DFT results

Compound; Case; Functional; Remark; Result
tetragonal rutile tin dioxide; ruthenium replacing tin (Ru_Sn), ground-state configuration in each charge state; r2SCAN; not checked against measurements; "(+/0) level relative to the valence band maximum 0.82 eV; pressure coefficient of the energy separation from the VBM up to the (+1/0) level 6 meV/GPa; pressure dependence of the (+1/0) level depth below EC, d(EC − ET)/dP 48 meV/GPa"
Ta-for-Mo substitution in a suspended 2H Janus MoSSe monolayer; -; r2SCAN+rVV10; such values missed their lab check; "(+/0) level relative to the valence band maximum -0.24 eV; (+/0) level's depth below the conduction band minimum 1.91 eV; absolute (+1/0) transition level (vacuum level = 0) -6.12 eV; (0/−) level relative to the valence band maximum 0.52 eV; (0/−) level's depth below the conduction band minimum 1.14 eV; absolute (0/-1) transition level (vacuum level = 0) -5.36 eV"